We ran r2SCAN meta-GGA on orthorhombic OsC2 (Pmmn, no. 59) (using the OsB2 cell parameters) and found that its electronic DOS in a window of about ±0.4 eV centered on the Fermi energy is 0.275 states/eV per atom.
We ran DFT-LDA on trigonal TiNbAlC (P-3m1, no. 164) (+2.4% [1-100] uniaxial strain, lateral dimensions fixed) and found that its average nearest-neighbor distance is 2.307 Å, its shortest Nb nearest-neighbour distance is 2.154 Å and its maximum distance from Nb to its first-shell neighbors is 2.172 Å.
When buetschliite (K2CaC2O6) ((10-10) in-plane biaxial strain of -3%, no out-of-plane cell relaxation) is calculated with DFT-LDA, the theoretical E_gap is 4.34 eV.
When ScAlPAs (Cc) is calculated with DFT (PBEsol), the reciprocal of the direction-averaged inverse hole effective mass is 1.140 m0.
We ran r2SCAN meta-GGA on monoclinic CoPt2NiSi4 (Pm, no. 6) and found that its shortest Pt nearest-neighbour distance is 2.422 Å and its maximum distance from Pt to its first-shell neighbors is 2.914 Å.
When tetragonal ordered SrZr0.5Ti0.5O3 (P4/mmm, no. 123) (at a pressure of 15 GPa) is calculated with rigid-ion Morse (force field), the volume is 12.3 Å³/atom.
We ran DFT (PBEsol) on rhombohedral ordered In0.5Al0.5ScO3 (R3, no. 146) (biaxially strained by +0.5% in the (0001) plane) and found that its reciprocal of the direction-averaged inverse hole effective mass is 1.237 m0 and its mean in-plane stress σ∥ (positive = tensile) is 1.906 GPa.
When cubic WRe (Pm-3m, no. 221) is calculated with SCAN, the volume is 15.1 Å³/atom.